Computed values

rev-vdW-DF2 predicts that AlEt3 adsorbed on Mo(110), with half a layer of O in threefold hollows (2×1) (coverage 0.89 per nm², reacted: split into AlC4H10 (on O) and C2H5 (on Mo), 1 Al-C bond opened) (remark: not checked against measurements; counts from the monomer, though the vapour can be largely dimers; other products may be lower) has an energy of reactive adsorption from the gas phase, negative for exothermic adsorption of -2.60 eV.
RPBE-D3//r²SCAN+rVV10 predicts that CF2 on hydroxylated α-quartz SiO2(0001) with 9.7 geminal (Q2) silanols per nm² (coverage 0.70 per nm², reacted: CHOF2 (with OH from the surface, on Si)) (remark: the same calculation in r2SCAN+rVV10 missed its lab check; other products may be lower) has an energy of reactive adsorption from the gas phase, negative for exothermic adsorption of -1.00 eV.
rev-vdW-DF2 gives H2S adsorbed on bare Co(0001) (coverage 1.19 per nm², reacted: split into S (on Co) and 2 × H (on Co), 2 S-H bonds opened) (remark: the same calculation in r2SCAN+rVV10 missed its lab check; other products may be lower) an energy of reactive adsorption from the gas phase, negative for exothermic adsorption of -2.94 eV.
ωB97M-V//r²SCAN+rVV10 predicts that CO on Si0.5Ge0.5(100) with mixed Si–Ge dimers, OH on the Si end and H on the Ge end, on alternate sides of the row (coverage 0.82 per nm², reacted: its C on 1 Ge and 1 Si, inserted into a surface bond, and in the surface 1 Ge-Si bond opened) (remark: not checked against measurements; one random arrangement of the alloy; other products may be lower) has an energy of reactive adsorption from the gas phase, negative for exothermic adsorption of -0.04 eV.
vdW-DF2 predicts that BuNH2 adsorbed on TiN(111), with a full layer of O in the places of the next N, and H on one O in three (coverage 1.08 per nm², reacted: C4H12N (with H from the surface, unbound)) (remark: not checked against measurements; an idealized termination; other products may be lower) has an energy of reactive adsorption from the gas phase, negative for exothermic adsorption of -0.97 eV.
rev-vdW-DF2//r²SCAN+rVV10 predicts that F2/graphene (freestanding) (coverage 0.77 per nm², reacted: split into 2 × F (on C), 1 F-F bond opened) (remark: not checked against measurements; other products may be lower) has an energy of reactive adsorption from the gas phase, negative for exothermic adsorption of -2.00 eV.
ωB97M-V//r²SCAN+rVV10 predicts that AlMe3 adsorbed on amorphous Al2O3 with 7.2 F per nm² (coverage 0.90 per nm², reacted: split into AlC2H6 (on F) and CH3 (on Al), 1 Al-C bond opened) (remark: not checked against measurements; one small patch, and a learned potential made the glass; counts from the monomer, though the vapour can be largely dimers; the surface is metastable, as it has a lower form; other products may be lower) has an energy of reactive adsorption from the gas phase, negative for exothermic adsorption of -2.06 eV.
RPBE-D3//r²SCAN+rVV10 gives In(CH3)3/AlN(10-10) (clean surface) (coverage 1.08 per nm², reacted: split into InCH3 (on N) and 2 × CH3 (on Al), 2 In-C bonds opened) (remark: not checked against measurements; other products may be lower) an energy of reactive adsorption from the gas phase, negative for exothermic adsorption of -2.58 eV.